First-principles data

ZrW3N4 (C2/m) / DFT-LDA / N(E) within ~0.2 eV of EF 0.488 states/eV per atom
LuTiFe11C (Imm2) / DFT (PBE) / V/N 12 Å^3/atom
Cu₂TiWO₆ (R3̄), same cell size and shape as Cu₂ZrWO₆ / DFT (PBEsol) / average distance from each atom to its closest neighbor 1.985 Å / mean Ti-site bond distance (CN = 6) 2.036 Å
carbon, isolated sheet / HSE06 hybrid DFT (remark: doubtful) / electron work function 4.3 eV